| formula | symmetry | case | functional | remark | result |
|---|---|---|---|---|---|
| a free-standing (100) film of 8 cation layers cut from tetragonal (P42/nmc) ZrO2 | - | indexed on a 3.6 × 3.6 × 5.2 Å cell, with 2 × (O replaced by 2 F) on each face per 37 Å² cell | r²SCAN+rVV10 | not checked against measurements; the k-mesh can miss a band edge | E$_{vac}$ − E$_{CBM}$(bulk) averaged over both faces 5.24 eV |
| bare Si(100), with buckled dimers (p(2×2)) | - | C atom (in C2H6N; bonded to 3 H and N; one of 2 alike) of reacted Ta(NMe2)5 (split into C6H18N3Ta (on Si) and 2 × C2H6N (on Si)), coverage 0.85 per nm² | PBEsol ΔSCF on r²SCAN+rVV10 geometries | its lab check passed, but had no case like this; other products may be lower | C 1s XPS binding energy referred to the vacuum level of the surface before adsorption and calibrated to a single measured peak 290.32 eV |
| Ru(0001), with a full layer of H in fcc hollows | - | O atom (in C3H2CoNO4; bonded to N, and to 2 Ru of the surface) of reacted Co(CO)3(NO) (turned into C3HCoNO4 (with H from the slab, on H and Ru)), coverage 0.99 per nm² | r²SCAN ΔSCF on r²SCAN+rVV10 geometries | its lab check passed, but had no case like this; other products may be lower | O 1s core-level binding energy (CLBE, Fermi-level reference, aligned to one measured peak) 531.11 eV |
| wurtzite AlN | P63mc | Ru on Al's site, net spin 1 μB at charge +2 and 0 μB at charge +1 | DFT (r2SCAN) | such values missed their lab check | structural relaxation energy of the q = +2 state from the atomic positions of the q = +1 state 0.55 eV; electron–phonon coupling strength (Huang–Rhys factor) in charge state +2, from the geometry of charge state +1 7.2; effective phonon frequency ħΩ for charge state +2 in the +2/+1 configuration coordinate diagram 64 meV; structural relaxation energy of the q = +1 state from the atomic positions of the q = +2 state 0.57 eV; electron–phonon coupling strength (Huang–Rhys factor) in charge state +1, from the geometry of charge state +2 7.5; effective phonon frequency ħΩ for charge state +1 in the +2/+1 configuration coordinate diagram 65 meV |
| tetragonal Hf$_{0.5}$Zr$_{0.5}$O$_2$ (P42/nmc) with cation sites 12.5% occupied by W and 6.25% vacant as charge compensation | - | cell and ions relaxed to zero stress, single Zr$_{14}$Hf$_{12}$W$_4$O$_{64}$ SQS cell | DFT (PBEsol) | the same calculation in r2SCAN+rVV10 missed its lab check; the tetragonal cell is distorted, and is tetragonal only on average | mean static dielectric constant at fixed strain 30.6; smallest eigenvalue of the static ε$_r$ tensor at zero strain change 25.9; intermediate principal clamped static permittivity ε^S 31.6; maximum principal value of the clamped static dielectric tensor (constant strain) 34.4 |
| bixbyite In$_2$O$_3$ | - | Li substitutional on In (LiIn), at the In site with 6 O neighbors (average distance 2.19 Å), spin moment 1 μB in the +1 charge state and 0 μB in the 0 charge state | hybrid DFT (HSE06) | the same atoms are lower as another defect; the carrier changes its orbital on the way; the host also self-traps holes; from an extrapolated curve; such barriers missed their lab check, and real ones can be far lower | classical thermal barrier for hole capture from the 1D configuration-coordinate model, starting charge state 0 0.04 eV |
| zinc-blende BP | F-43m, cubic | W substitutional on B (WB), defect charge +1, spin moment 2 μ$_B$, concentration 1·10²⁰ cm⁻³, neglecting scattering by free electrons and holes | PBEsol (partly with r²SCAN force constants) + T-matrix and Boltzmann transport | the same calculation in r2SCAN missed its lab check on dopants that give free carriers; leaves out scattering by the defect's spin or reorientation; from a small supercell, whose images affect the defect strongly | mean inverse phonon lifetime at 1.5 THz from defect-induced force-constant changes alone 0.19 ns⁻¹; mean inverse phonon lifetime at 2 THz from defect-induced force-constant changes alone 0.64 ns⁻¹; mean inverse phonon lifetime at 3 THz from defect-induced force-constant changes alone 3.8 ns⁻¹; mean inverse phonon lifetime at 4 THz from defect-induced force-constant changes alone 17 ns⁻¹; mean inverse phonon lifetime at 6 THz from defect-induced force-constant changes alone 220 ns⁻¹; mean inverse phonon lifetime at 8 THz from defect-induced force-constant changes alone 170 ns⁻¹ |
| (2×1)-reconstructed Si$_{0.5}$Ge$_{0.5}$(100) surface with each dimer atom terminated by one hydrogen atom | - | etch step (*Ge)(*GeH)(*Si)SiF + HF(g) + H2O(g) → (*GeH)(*Si)SiF2 + *GeH + H2O(g) (HF breaking the Si-Ge back bond, with H2O as the proton's relay), 1.22 nm² surface cell, reaction at Si breaking its 2.39 Å bond, initial-state bond distances 1.61 Å (F), 2.36 Å (Si), 2.39 Å (Ge) and 2.46 Å (Ge) | HSE06-D3(BJ)//r²SCAN+rVV10 | r2SCAN+rVV10 missed its lab check on barriers; a higher saddle may lie on the way; one random arrangement of the alloy; the saddle covers only a later part of the step; the saddle covers only part of the step | reverse barrier from the adsorbed products 1.24 eV |